Simulation summary

Lu2Ni3P4 (P-4m2)
functional: DFT (r2SCAN)
E_form: -1.08 eV/atom

SrSiF6 (R-3)
functional: DFT (r2SCAN)
E_form: -3.78 eV/atom

HoHg2 (P6/mmm)
functional: DFT (r2SCAN)
E_form: -0.48 eV/atom

tetragonal ordered Ba0.875Sr0.0625Ca0.0625 (P4/mmm)
functional: DFT (r2SCAN)
E_form: -0.01 eV/atom

tetragonal Ag2 Al1 Cu1 Te4 (I-4)
functional: r²SCAN+rVV10
E_form: -0.17 eV/atom

tetragonal C1 Ge2 Nb2 Y2 (I4/mmm)
functional: DFT (r2SCAN)
E_form: -0.73 eV/atom

Y3TeSe2 (P-3m1)
functional: r²SCAN+rVV10
E_form: -1.87 eV/atom

monoclinic Au2 La8 Ni1 (C2/m)
functional: DFT (r2SCAN)
E_form: -0.37 eV/atom

CeZnPN (R-3m)
functional: DFT (r2SCAN)
E_form: -1.18 eV/atom

TlIn2F4 (P1)
functional: DFT (r2SCAN)
E_form: -2.13 eV/atom

SrPtIn (P-62m)
functional: DFT (r2SCAN)
E_form: -0.85 eV/atom

Sc11Nb3O24 (P1)
functional: DFT (r2SCAN)
E_form: -3.61 eV/atom

monoclinic Al1 F5 Na1 (C2/c)
functional: DFT (r2SCAN)
E_form: -2.98 eV/atom

rhombohedral N1 Pt1 Ti3 (R-3c)
functional: DFT (r2SCAN)
E_form: -1.36 eV/atom

orthorhombic F5 O1 Tc1 Tl2 (Fmm2)
functional: r²SCAN+rVV10
E_form: -2.09 eV/atom

tetragonal Br2 Cs2 I4 Pt1 (I4/mmm)
functional: r²SCAN+rVV10
E_form: -1.05 eV/atom

Mg2Ir4AlSi3 (P-4m2)
functional: DFT (r2SCAN)
E_form: -0.75 eV/atom

Ac3N2Cl3 (Cmcm)
functional: r²SCAN+rVV10
E_form: -2.24 eV/atom

orthorhombic Ag1 Au1 Rh1 Y1 (Pmmm)
functional: DFT (r2SCAN)
E_form: -0.58 eV/atom

rhombohedral Ce3 Pu1 Rb3 S8 (R-3m)
functional: r²SCAN+rVV10
E_form: -2.06 eV/atom

Zr2V3Ge4 (P21/c)
functional: DFT (r2SCAN)
E_form: -0.67 eV/atom

tetragonal In1 La1 O1 Se2 (P4/nmm)
functional: DFT (r2SCAN)
E_form: -2.05 eV/atom

monoclinic C1 La6 S5 (C2/m)
functional: DFT (r2SCAN)
E_form: -2.09 eV/atom

trigonal Br6 Mg1 Np1 Tl1 (P-31c)
functional: r²SCAN+rVV10
E_form: -1.59 eV/atom

tetragonal Cu2 O2 Ra1 (I41/amd)
functional: DFT (r2SCAN)
E_form: -1.42 eV/atom

rhombohedral Co6 V7 (R-3m)
functional: DFT (r2SCAN)
E_form: -0.08 eV/atom

triclinic Bi2 O9 Se2 (P-1)
functional: DFT (r2SCAN)
E_form: -0.99 eV/atom

orthorhombic Mg1 O2 Rb2 (Ibam)
functional: DFT (r2SCAN)
E_form: -1.83 eV/atom

Sr3Mg11 (Immm)
functional: DFT (r2SCAN)
E_form: -0.02 eV/atom

triclinic C16H16CdN6O8 (P-1)
functional: r²SCAN+rVV10
E_form: -0.23 eV/atom

orthorhombic B1 Mg2 Rh2 (Cmmm)
functional: DFT (r2SCAN)
E_form: -0.55 eV/atom

tetragonal Co1 Er1 In5 (P4/mmm)
functional: DFT (r2SCAN)
E_form: -0.29 eV/atom